First-principles data

Calculations on LiSc$_{2}$NbN$_{4}$ [Fmm2, no. 42] with r2SCAN yield a length of lattice vector a of 6.216 Å, a cell parameter along the b axis of 9.043 Å and a c-axis lattice parameter of 6.221 Å.
Calculations on $\mathrm{In_{Sn}}$ (site 1 of 3) in Sn$_{3}$Ge$_{13}$ [Cm, no. 8] (1/6 substitution) with r2SCAN yield a length of lattice vector a of 14.25 Å, a cell parameter along the b axis of 8.294 Å, a c-axis lattice parameter of 7.184 Å, an average of the 4 shortest interatomic distances from the doping site of 2.623 Å and a relative variation of the volume per atom of -0.131 %.